{"formula": "tetragonal CuAl₂", "sg": "#140", "case": "C16, [001](110) shear, all other σ_ij = 0", "xc": "r2SCAN", "remark": "the structure may change to another form before the highest stress; past the first instability in r2SCAN", "ε_⊥ (normal to the slip plane) at shear strain γ = 25.4% [%]": 5.2, "ε_⊥ (normal to the slip plane) at shear strain γ = 26.2% [%]": 5.5, "ε_⊥ (normal to the slip plane) at shear strain γ = 28% [%]": 6.1, "ε_⊥ (normal to the slip plane) at shear strain γ = 31.5% [%]": 7.4, "ε_⊥ (normal to the slip plane) at shear strain γ = 35% [%]": 9.0, "ε_⊥ (normal to the slip plane) at shear strain γ = 36.8% [%]": 9.8}
{"formula": "orthorhombic ZrO₂", "sg": "#29", "case": "polar orthorhombic structure with a > c > b, (110) plane sheared in the [001] direction, all other stresses relaxed to zero", "xc": "r2SCAN", "remark": "past the peak, where the crystal may have given way", "ε_⊥ (normal to the slip plane) at shear strain γ = 8.3% [%]": 0.3}
{"formula": "hexagonal V₂AlC", "sg": "#194", "case": "MAX phase, [1̄21̄0] shear in the (101̄0) plane with the other five stress components relaxed", "xc": "r2SCAN", "ε_⊥ (normal to the slip plane) at shear strain γ = 21% [%]": 3.3, "ε_⊥ (normal to the slip plane) at shear strain γ = 24.5% [%]": 4.3, "ε_⊥ (normal to the slip plane) at shear strain γ = 26.2% [%]": 4.8, "ε_⊥ (normal to the slip plane) at shear strain γ = 28% [%]": 5.4}
{"formula": "hexagonal BeO", "sg": "#186", "case": "wurtzite, (0001)[21̄1̄0] shear, all other stress components relaxed", "xc": "r2SCAN", "ε_⊥ (normal to the slip plane) at shear strain γ = 1.4% [%]": 0.0, "ε_⊥ (normal to the slip plane) at shear strain γ = 3.5% [%]": 0.1, "ε_⊥ (normal to the slip plane) at shear strain γ = 7% [%]": 0.2, "ε_⊥ (normal to the slip plane) at shear strain γ = 10.5% [%]": 0.5, "ε_⊥ (normal to the slip plane) at shear strain γ = 14% [%]": 0.8, "ε_⊥ (normal to the slip plane) at shear strain γ = 17.5% [%]": 1.1}
{"formula": "NiGe", "sg": "Pnma", "case": "MnP-type structure, axes b < a < c, in shear on (010) along [100], other stresses relaxed", "xc": "r2SCAN", "ε_⊥ (normal to the slip plane) at shear strain γ = 1.4% [%]": 0.0, "ε_⊥ (normal to the slip plane) at shear strain γ = 3.5% [%]": 0.2, "ε_⊥ (normal to the slip plane) at shear strain γ = 7% [%]": 0.9, "ε_⊥ (normal to the slip plane) at shear strain γ = 10.5% [%]": 2.1, "ε_⊥ (normal to the slip plane) at shear strain γ = 14% [%]": 3.8, "ε_⊥ (normal to the slip plane) at shear strain γ = 17.5% [%]": 6.1}